Calculations on reacted O3 (split into O2 (on Ir) and O (on Ir)) on Ir(111) slab with a p(2×2) array of O adatoms in threefold fcc positions (¼ monolayer) (θ = 0.98 nm⁻²) with r2SCAN on r2SCAN+rVV10 geometries (remark: other products may be lower) yield a work function with the adsorbate present of 6.05 eV.
Calculations on substitutional barium on the zirconium site (Ba<sub>Zr</sub>) in zirconia [P4<sub>2</sub>/nmc, No. 137] with HSE06 hybrid DFT (remark: the host's gap may be too narrow) yield a (0/2-) charge transition level above the VBM of 1.84 eV and a (0/2-) charge transition level below the CBM of 3.90 eV.
Calculations on the gas-phase dissociative ionization e⁻ + InMe(NEt2) → In(NEt2) + CH3⁺ + 2 e⁻ with r2SCAN-D4//ωB97X-D3(BJ) (remark: not checked against measurements) yield an E<sub>th</sub> (thermochemical, 0 K) of 10.85 eV.
Calculations on the gas-phase reaction Sn(MeCp)2 → Sn(MeCp) + MeCp with ωB97M-V//PBE0-D3(BJ) (remark: not checked against measurements) yield a bond strength as the dissociation enthalpy at T = 298 K of 257.2 kJ mol⁻¹, a Gibbs energy change on reaction at 298 K and 1 bar of 195 kJ mol⁻¹, a Gibbs energy change on reaction at 500 K and 1 bar of 152 kJ mol⁻¹ and a Gibbs energy change on reaction at 700 K and 1 bar of 109 kJ mol⁻¹.
Calculations on the gas-phase dissociative electron attachment e⁻ + AlMe(dmae) → AlMe + dmae⁻ (dmae: 2-dimethylaminoethoxo) with B2GP-PLYP-D3(BJ)//ωB97X-D3(BJ) (remark: not checked against measurements) yield an E<sub>th</sub> (thermochemical, 0 K) of 2.38 eV.
Calculations on the reaction CH3OH* → CH3* + OH* on Sc/Si-terminated ScSi(010) (axes c < a < b) with harmonic transition-state theory on r2SCAN+rVV10//rev-vdW-DF2 (remark: the same calculation in rev-vdW-DF2 missed its lab check on barriers; the program warned about an electronic state) yield a log10 of the forward rate coefficient in s⁻¹ at 200 °C of 4.8, a log10 of the forward rate coefficient in s⁻¹ at 300 °C of 6.2, a log10 of the forward rate coefficient in s⁻¹ at 400 °C of 7.2 and a lg(k<sub>rev</sub>/s⁻¹) at 300 °C, site-normalised, unit coverages of -12.5.
With r2SCAN+rVV10, we obtain for a surface In atom (bonded to 3 O, and to C of the adsorbate; 0.6 Å below the adsorbate-free surface's top heavy atom) beside reacted InEt3 (split into C4H10In (on O) and C2H5 (on In)) on clean amorphous InGaZnO<sub>4</sub> surface (θ = 0.86 nm⁻²) (remark: one small patch, and a learned potential made the glass; other products may be lower) an In-O bond length (min) of 2.08 Å, a largest bond length d(In–O) of 2.12 Å and an In(surface)-C(adsorbate) bond distance of 2.18 Å.
With ωB97X-D3(BJ), we obtain for gaseous Si(SiCl3)⁺ (singlet, rearranged, cation of: (trichlorosilyl)silicon) a zero-point energy correction of 0.175 eV, a lowest vibrational frequency in the harmonic approximation of 48 cm-1 and a highest harmonic frequency ω<sub>max</sub> of 693 cm-1.
With HSE06 ΔSCF on r2SCAN+rVV10 geometries, we obtain for an Al atom (in CH3Al; bonded to C, and to 3 O of the surface) of reacted AlMe3 (split into CH3Al (on O) and 2 × CH3 (on Al)) on clean α-Al<sub>2</sub>O<sub>3</sub>(0001) (θ = 0.73 nm⁻²) (remark: its lab check passed, but had no case like this; other products may be lower) an Al 2p3/2 binding energy shift relative to the substrate peak of 0.23 eV.
With rev-vdW-DF2, we obtain for the reaction OSiO* → SiO* + O* on Al/Co-terminated CoAl(110) (remark: not checked against measurements) a reaction energy relative to isolated adsorbed species, without coadsorbate interactions of 0.15 eV.
With r2SCAN meta-GGA, we obtain for P on N's site in beta-Si3N4 [P63/m] (on the N site with 3 Si neighbours at a mean 1.74 Å, net spin 1 μB at charge -1 and 0 μB at charge -2, in a metastable form at charge -1) (remark: one charge is never the lowest (negative U); such barriers missed their lab check, and real ones can be far lower) a classical electron-capture energy barrier from the crossing of the configuration-coordinate curves, initial charge -1 of 0.17 eV, an activation barrier for capture of an electron at charge -1, Marcus model of 0.22 eV and an E<sub>b</sub> (Marcus), hole capture, q = -2 of 1.23 eV.
With PBE0-D3(BJ), we obtain for the gas-phase reaction BiH2(OEt) → BiH2 + OEt a Bi-O bond distance to the departing ligand in the reactant complex of 2.063 Å, a total Mayer-Wiberg bond order to the leaving ligand of 0.77, an inverse compliance constant of the breaking bond of 272 N/m, a QTAIM charge of the leaving ligand in the reactant of -0.58 e and an unrelaxed electronic dissociation energy of 250 kJ mol⁻¹.
Calculations on the gas-phase dissociative electron attachment e⁻ + AuCl(PMe3) → AuCl⁻ + PMe3 with B2GP-PLYP-D3(BJ)//ωB97X-D3(BJ) (remark: not checked against measurements) yield an E<sub>th</sub> (thermochemical, 0 K) of 1.17 eV.
With RPBE ΔSCF on r2SCAN+rVV10 geometries, we obtain for a Si atom (in H7NSi3; bonded to 3 H and N, and to 2 W of the surface) of reacted trisilylamine (split into H8NSi3 (on W) and H (on W)) on W(110) (clean surface) (θ = 0.88 nm⁻²) (remark: its lab check passed, but had no case like this; other products may be lower) a Si 2p3/2 core-level binding energy relative to E<sub>F</sub> (calibrated against one experimental peak) of 100.49 eV.
With ωB97X-D3(BJ), we obtain for gaseous Ir(OH)2 (name: dihydroxoiridium) (remark: a ground state's spin is unsure) an iridium–oxygen distance (centre to ligand) of 1.827 Å and a θ(O–Ir–O) of 179 deg.
Calculations on a Ga atom (neighbours O at 1.82, 1.85 and 1.86 Å; H at 1.67 Å; nearest metal Ga at 3.07 Å; 1.67 Å from the defect) at an O vacancy holding one H (charge 0; as H on metal; the missing O was bonded to 3 Ga; nearest metals Ga at 1.8 Å, Ga at 1.9 Å, Ga at 2.8 Å, Ga at 2.9 Å and Zn at 3.4 Å) in a-Ga-Zn-O (cation ratio Ga:Zn = 5:1) with r2SCAN meta-GGA (remark: a learned potential made the glass; the structure isn't a minimum in HSE06; this form is never the stable one in HSE06) yield a s-like net spin within the atom's PAW radius of 0.020 electrons, a p-projected spin density integrated over the atomic PAW sphere of 0.035 electrons and a d spin density integrated over the atom's PAW sphere of 0.005 electrons.